RPBE ΔSCF on r²SCAN+rVV10 geometries predicts that a surface Ti atom (bonded to 5 N, and to O of the adsorbate; 0.1 Å below the adsorbate-free surface's top heavy atom; one of 3 alike) beside intact adsorbed tricarbonyl(2,3-dimethylbutadiene)ruthenium on bare TiN (100) substrate (0.86 nm⁻² coverage) (remark: its lab check passed, but had no case like this) has a core-level Ti 2p3/2 binding-energy shift (relative to the substrate's own line) of 0.17 eV.